{"compound": "In4HgSe3", "space_group": "Pmn21", "method": "HISS", "remark": "doubtful", "calculated lowest direct bandgap [eV]": 0.372}